Within GGA-PBEsol, Al₂Ru₃CoNb₄ (C2, monoclinic) (remark: doubtful: the cell and its end members may not have kept one structure) is found to have an energy of mixing ΔE_mix (reference states: Nb₂Co₂Al and Nb₂Ru₂Al, both in space group Immm) of 7.810 meV/atom.